Simulation summary

orthorhombic MnNi3Sc2 (Cmmm, No. 65), under uniaxial strain of +1.6% in the [001] direction, other dimensions fixed
functional: DFT (LDA)
theoretical E_gap: 0.00 eV